Within r2SCAN+rVV10, AmCoCsSe3 in Cmcm is found to have a field gradient Vzz (Cs) of 5.25 ×10²¹ V/m², a field gradient's asymmetry (Cs) of 0.93, a quadrupole coupling size (Cs) of 0.435 MHz, a highest NQR line (Cs) of 0.085 MHz, a field gradient Vzz (Co) of 2.42 ×10²¹ V/m² and a field gradient's asymmetry (Co) of 0.80.
GaRhMoO6 in P42nm was studied in r2SCAN, where its field gradient Vzz (Mo) equals -1.23 ×10²¹ V/m², its field gradient's asymmetry (Mo) equals 0.93, its quadrupole coupling size (Mo) equals 0.653 MHz and its highest NQR line (Mo) equals 0.175 MHz.